Simulation summary

Formula, Space group, Case, Functional, Result
CaRu2GeAs, I4mm, +0.5% biaxial strain in the (100) plane, LDA, density of states N(E) averaged over approximately E_F ± 0.2 eV 0.548 states/eV per atom
tetragonal Mg2TiGa, No. 123, -, r2SCAN+SOC, density of states N(E) averaged over approximately E_F ± 0.2 eV 0.542 states/eV per atom
monoclinic NbTaC, No. 11, -, HSE, density of states N(E) averaged over approximately E_F ± 0.2 eV 0.227 states/eV per atom
tetragonal Hf2WCu, No. 123, on the lattice of Ti2WCu, LDA, density of states N(E) averaged over approximately E_F ± 0.2 eV 0.722 states/eV per atom; mean Fermi speed 4.760 10⁵ m/s
orthorhombic TiHfCN, No. 25, -, AM05, density of states N(E) averaged over approximately E_F ± 0.2 eV 0.663 states/eV per atom; mean Fermi speed 2.665 10⁵ m/s
orthorhombic Zr2Al3, No. 43, -, HSE, density of states N(E) averaged over approximately E_F ± 0.2 eV 0.415 states/eV per atom
tetragonal TiNbMoGe, No. 99, -, GGA-PBEsol, density of states N(E) averaged over approximately E_F ± 0.2 eV 0.718 states/eV per atom; mean Fermi speed 3.479 10⁵ m/s; isotropic shear modulus μ (Hill approximation) 85.21 GPa; Hill Young's modulus E_H 222.0 GPa; stiffness matrix element C11 275.7 GPa; stiffness matrix element C12 153.1 GPa
orthorhombic V5Au, No. 65, -, LDA (VWN), density of states N(E) averaged over approximately E_F ± 0.2 eV 0.971 states/eV per atom